Calculated properties

DFT-LDA run on Al4N3Cl3, freestanding sheet, lattice fixed to that of Ga4N3Cl3 finished: average nearest-neighbor distance = 1.921 Å, separation of the outermost nuclei along the surface normal = 5.375 Å, first-shell ⟨d⟩ at the Al site = 1.894 Å